Simulation summary

Q: What does DFT (r2SCAN) give for Sr8Rh3RuO16 (I-4)?
A: The ⟨q_Bader⟩(Sr) is 1.60 e, the ⟨q_Bader⟩(Rh) is 1.54 e, the ⟨q_Bader⟩(Ru) is 2.01 e and the ⟨q_Bader⟩(O) is -1.21 e.

Task: estimate the DFT (r2SCAN) result for BaIn8 (I4/mmm).
Answer: ⟨q_Bader⟩(Ba) 1.15 e and ⟨q_Bader⟩(In) -0.14 e

Q: What does DFT (r2SCAN) give for Ag2Au3In (Cmmm)?
A: The ⟨q_Bader⟩(Ag) is 0.19 e, the ⟨q_Bader⟩(Au) is -0.39 e and the ⟨q_Bader⟩(In) is 0.79 e.

Task: estimate the DFT (r2SCAN) result for CsK4Cu3F12 (Im-3).
Answer: ⟨q_Bader⟩(Cs) 0.93 e, ⟨q_Bader⟩(K) 0.89 e, ⟨q_Bader⟩(Cu) 1.41 e and ⟨q_Bader⟩(F) -0.73 e